When Ti6O [P-31c] is calculated with r²SCAN+rVV10//rev-vdW-DF2 (remark: not checked against measurements), the ΔfH at T = 298 K, harmonic, referenced to Ti(s) + O2(g) at p(O2) = 1 bar is -0.919 eV atom⁻¹. We ran RPBE//rev-vdW-DF2 on triclinic RuP4 (remark: not checked against measurements) and found that its ΔHf(298 K) from Ru(s) and P(s, black), harmonic approximation is -0.452 eV atom⁻¹. When VF4 [#14] is calculated with optB88-vdW//rev-vdW-DF2 (remark: not checked against measurements; has imaginary modes; open d shells are described poorly without a U), the ΔfH at T = 298 K, harmonic, referenced to V(s) + F2(g) at p(F2) = 1 bar is -2.956 eV atom⁻¹. We ran RPBE//rev-vdW-DF2 on monoclinic ZrO2 [#14] (remark: not checked against measurements) and found that its ΔfH at T = 298 K, harmonic, referenced to Zr(s) + O2(g) at p(O2) = 1 bar is -3.206 eV atom⁻¹. We ran optB88-vdW//rev-vdW-DF2 on AlB2 [P6/mmm] (remark: not checked against measurements) and found that its ΔfH at T = 298 K within the harmonic approximation is -0.045 eV atom⁻¹. We ran r²SCAN+rVV10//rev-vdW-DF2 on V6Si5 [#72] and found that its ΔfH at T = 298 K within the harmonic approximation is -0.587 eV atom⁻¹. We ran optB88-vdW//rev-vdW-DF2 on rock-salt ZrC (remark: not checked against measurements) and found that its ΔfH at T = 298 K within the harmonic approximation is -0.997 eV atom⁻¹. When AlPd [#198] is calculated with optB88-vdW//rev-vdW-DF2 (remark: counts from a falsely ferromagnetic state of an element), the ΔfH at T = 298 K within the harmonic approximation is -0.899 eV atom⁻¹.